Calculated properties

Q: What does HSE06-D3(BJ)//r²SCAN+rVV10 give for the reaction Si-H* + Cu(dmap)2 → Si-Cu(dmap)* + Hdmap (ligand exchange on a hydrogen-ended surface; dmap = 1-dimethylamino-2-propoxo) on Si(100)-(2×1), with one H on each dimer atom (1.18 nm² cell) (remark: not checked against measurements)?
A: The energy of adsorption before reaction, with negative values for bound states is -0.83 eV, the reaction energy after desorption of the gaseous product, relative to the separated reactants is 0.25 eV, the E_rxn at the most stable site found (separated products vs. separated reactants) is -0.06 eV, the reaction energy ΔE, separated reactants → adsorbed products (before desorption) is -0.86 eV and the desorption energy E_des (gaseous product) is 1.12 eV.